gallium phosphide, Hf-for-Ga substitution, charge 0, spin 1/2, about D2 symmetry, nucleus: P with 4 Ga at 2.35 to 2.36 Å, 5.97 Å from the atom with the most spin, mean of 4 alike by DFT-HSE06 (remark: the isotropic part lacks core polarization) → ³¹P HFC A<sub>xx</sub> (principal value of smallest magnitude) 6.09 MHz, middle principal phosphorus-31 HFC value by magnitude 6.20 MHz, largest-magnitude principal value of the ³¹P hyperfine tensor 8.06 MHz
Ti_2 supported on the 0.5 ML (2×1) phase of O chemisorbed in the threefold hollows of Mo(110), most stable structure found, including reactions with the surface by r2SCAN+rVV10 (remark: this method missed its lab check; it reacts with the surface, and a lower structure may well be missing) → energy released per atom when isolated adatoms aggregate into the cluster (positive if exothermic) 0.85 eV, E/atom above the bulk metal -1.02 eV, average energy per atom needed to remove all atoms of the cluster from the surface to vacuum as free atoms 5.89 eV
hydrogen interstitial (H_i) in amorphous In-Mg oxide with In:Mg = 5:1 by DD-PBE0 (remark: a learned potential made the glass; not checked against measurements) → site-to-site standard deviation of the charge transition level ε(+1/-1) with the -1 state restricted to the hydride 0.20 eV
alpha-quartz silica, Li–Ge defect pair (Li<sub>i</sub>–Ge<sub>Si</sub>), q = +1 by DFT-r2SCAN (remark: such values missed their lab check) → defect-induced change in the 1s binding energy of one oxygen atom 3.0 Å from the center of the defect (initial-state model, relative to the perfect crystal) 1.51 eV, defect-induced change in the 1s binding energy of one oxygen atom 3.1 Å from the center of the defect (initial-state model, relative to the perfect crystal) 1.05 eV, defect-induced change in the 1s binding energy of one oxygen atom 3.2 Å from the center of the defect (initial-state model, relative to the perfect crystal) 0.92 eV, defect-induced change in the 2p binding energy of one silicon atom 3.4 Å from the center of the defect (initial-state model, relative to the perfect crystal) 1.04 eV, defect-induced change in the 1s binding energy of one oxygen atom 3.4 Å from the center of the defect (initial-state model, relative to the perfect crystal) 0.93 eV, defect-induced change in the 2p binding energy of one silicon atom 3.6 Å from the center of the defect (initial-state model, relative to the perfect crystal) 1.25 eV
antipolar o-Hf<sub>0.5</sub>Zr<sub>0.5</sub>O<sub>2</sub> (Pbca) with 12.5% La cation substitution compensated by 3.12% vacancies on the O sublattice, in-plane lattice fixed to the polar phase's (111) plane at +2% biaxial strain, most stable orientation of this phase, one Hf<sub>14</sub>Zr<sub>14</sub>La<sub>4</sub>O<sub>62</sub> special quasirandom structure by r2SCAN+rVV10 → ECN(O) 3.2, mean bond distance of O to its bonded neighbours 2.158 angstrom
amorphous oxide of In and Ga in the atomic ratio 1:5, Ga atom (bonded to 4 O; 3.96 Å from the defect) at an O vacancy with one H 4.1 Å away (charge +1; as H on metal; the missing O was bonded to 3 Ga; the metals nearest to the vacant site are Ga at 2.2 Å, Ga at 2.6 Å, Ga at 2.9 Å, Ga at 3.1 Å and Ga at 3.1 Å) by HSE06 on r2SCAN geometries (remark: such values missed their lab check; a learned potential made the glass) → C_Q (e²qQ/h) of ⁷¹Ga -19.1 MHz
wurtzite ZnO (space group P63mc), N on O's site next to S on O's site, in its lowest form at each charge by DD-r2SCAN (remark: not checked against measurements) → P<sub>min</sub> (q = -1, E<sub>F</sub> at VBM), lowest principal value of the elastic dipole tensor P<sub>ij</sub> (P > 0 for expansion) 11.8 eV, intermediate principal value of the force dipole tensor (elastic dipole, positive for dilation of the crystal) in the -1 charge state, E<sub>F</sub> at the valence band top 12.8 eV, maximum eigenvalue of the elastic dipole tensor P<sub>ij</sub> for q = -1 and E<sub>F</sub> = E<sub>VBM</sub> (positive = expansive) 13.1 eV
an O vacancy near the interface of HfO2 on Ge(001), 2.4 Å into the amorphous HfO2 from interface 1, the upper (001) face of Ge against HfO2, total charge +1, reaction: H in the O vacancy → the vacancy + H on a nearby anion by HISS (remark: one path at one site in one model; more than one step, with one saddle converged; a lower spin state wasn't relaxed; not checked against measurements) → forward energy barrier 2.67 eV
the reaction AlHI2* → AlI2* + H* on Al-terminated D023-ZrAl3(110) by RPBE//rev-vdW-DF2 (remark: this method puts whole depositions too far uphill) → energy change of the surface reaction, each species adsorbed on its own 0.12 eV
gallium nitride, Mn–Ca defect pair (Mn<sub>Ga</sub>–Ca<sub>Ga</sub>), charge -1, spin 2, about Cs symmetry, nucleus: Ga with 4 N at 1.94 to 1.95 Å, 3.14 Å from the atom with the most spin, mean of 2 alike by DD-PBE0 on HSE06 geometries (remark: the isotropic part lacks core polarization) → isotropic hyperfine parameter a(⁶⁹Ga) 14.4 MHz, ⁶⁹Ga anisotropic hyperfine parameter b (A∥ = a + 2b) 0.88 MHz
surface reaction SiH<sub>2</sub>Cl<sub>2</sub>* → SiH<sub>2</sub>Cl* + Cl* on NiSi (111), Ni/Si-terminated, carrying 1.9 EtCp per nm² beforehand, surface cell area 1.54 nm² by rev-vdW-DF2 (remark: not checked against measurements; an adsorbed state may be short-lived) → energy change of the surface reaction, each species adsorbed on its own -1.41 eV
amorphous oxide of In and Ga in the atomic ratio 1:1, O atom (bonded to 1 In and 2 Ga at 1.88 to 2.16 Å), no defects, quench #5 by LAK on r2SCAN geometries (remark: such values missed their lab check; a learned potential made the glass) → C_Q (e²qQ/h) of ¹⁷O 5.03 MHz